When the initial uptake of MoOF4 after the inhibitor aniline (100 Pa; a layer with a one-molecule gap in each cell wherever it stays) on bare W(110) versus amorphous Si3N4 with 4.3 NH2 and 4.3 NH per nm² (precursor at 10 Pa) is calculated with transition-state theory on r²SCAN+rVV10 (no better than guessing on published processes) (remark: this method missed its lab check on sticking probabilities; first steps on ideal surfaces, not a film's selectivity; one patch of a glass that a learned potential made; the slab has a lower form; this approach missed its lab check on selectivity; uptake on W(110) may be too high), the log10 of the W(110)/Si3N4 uptake rate ratio at 250 °C is 0.0, the log10 of the W(110)/Si3N4 uptake rate ratio at 400 °C is 0.0 and the log10 of the W(110)/Si3N4 uptake rate ratio at 550 °C is 0.1.